Computed values

Na6RhF12 in P-1, #2 | HSE06 | calculated band gap: 0.7 eV
K2LiVBr6 in C2/m, #12 | HSE06 | calculated band gap: 2.8 eV